rhombohedral Rb3SbF6 (space group R3), Hf atom occupying a Sb lattice site, 1 in 4
functional: rVV10
remark: doubtful
net spin moment of the cell: 0.245 μB
largest spin moment on one atom: 0.014 μB